(210) AuAl31Bi16Sb16 surface [C2, No. 5]
functional: r²SCAN+rVV10
surface energy: 0.65 J/m2

(221) Ag2CdGeTe3Se surface [Cm, No. 8]
functional: r2SCAN meta-GGA
surface energy: 0.29 J/m2

(411) CaAl12 surface [I4/mmm, No. 139]
functional: r2SCAN meta-GGA
surface energy: 0.92 J/m2

(01-1) GeV2O6 surface [P-1, No. 2]
functional: r2SCAN meta-GGA
surface energy: 0.47 J/m2

(001) KLaS4 surface [P4/nbm, No. 125]
functional: r²SCAN+rVV10
surface energy: 0.48 J/m2

(100) ZrNb3C4 surface [Cmmm, No. 65]
functional: r2SCAN meta-GGA
surface energy: 1.56 J/m2

(111) Heusler ScCu2In surface [Fm-3m, No. 225]
functional: r2SCAN meta-GGA
surface energy: 1.54 J/m2

(11-21) YNiZn surface [P-62m, No. 189], spin-unpolarized
functional: r2SCAN meta-GGA
surface energy: 1.26 J/m2

(010) Cu2CdGeSe2S2 surface [Pmn21, No. 31]
functional: r2SCAN meta-GGA
surface energy: 0.19 J/m2

Zr5GeSb3 [P63/mcm], (11-22) surface
functional: r2SCAN meta-GGA
surface energy: 1.24 J/m2

(010) brownmillerite-type Sr2In2O5 surface
functional: r²SCAN+rVV10
remark: may be polar
surface energy: 1.80 J/m2

(01-18) MgHgTe2 surface [R3m, No. 160]
functional: r2SCAN meta-GGA
surface energy: 0.26 J/m2

(20-21) CaIn2P2 surface [P63/mmc, No. 194]
functional: r²SCAN+rVV10
remark: may be polar
surface energy: 0.98 J/m2

(02-21) SrGe4O9 surface [P321, No. 150]
functional: r2SCAN meta-GGA
surface energy: 1.12 J/m2

Sr3MgTa2O9 [P-3m1], (10-10) surface
functional: r2SCAN meta-GGA
surface energy: 1.29 J/m2

(219) Ti2Ta3Mo4 surface [I4/mmm, No. 139]
functional: r2SCAN meta-GGA
surface energy: 2.81 J/m2

(111) Cu6CdO8 surface [Fm-3m, No. 225]
functional: r2SCAN meta-GGA
surface energy: 0.67 J/m2

(103) Ag8Mg16Ga7SbTe32 surface [I-42m, No. 121]
functional: r2SCAN meta-GGA
surface energy: 0.41 J/m2

(010) KPd5Sb3 surface [Cmcm, No. 63]
functional: r2SCAN meta-GGA
surface energy: 0.76 J/m2

(20-21) Nb10Ge7 surface [P-31m, No. 162]
functional: r2SCAN meta-GGA
surface energy: 2.00 J/m2

(111) Mg6Cu16Si7 surface [Fm-3m, No. 225]
functional: r2SCAN meta-GGA
surface energy: 1.20 J/m2

(110) Tl2ZnSnTe4 surface [I-42m, No. 121]
functional: r2SCAN meta-GGA
surface energy: 0.16 J/m2

(001) tetragonal dimolybdenum nitride surface
functional: r2SCAN meta-GGA
surface energy: 1.96 J/m2

(110) Pb24ZrTi7O40 surface [P1, No. 1]
functional: r2SCAN meta-GGA
remark: perhaps lowered by a distortion
surface energy: 0.49 J/m2